| crystal | symmetry | theory | n(Fe 3d) per atom summed over filled states | barycentre of the filled part of the Fe 3d band referenced to the Fermi energy [eV] | n(Ni 3d) per atom summed over filled states | barycentre of the filled part of the Ni 3d band referenced to the Fermi energy [eV] | n(Pt 5d) per atom summed over filled states | barycentre of the filled part of the Pt 5d band referenced to the Fermi energy [eV] |
|---|---|---|---|---|---|---|---|---|
| Fe3Ni2Pt4 | C2/m | r2SCAN meta-GGA | 6.5 | -3.57 | 8.8 | -2.01 | 9.0 | -3.84 |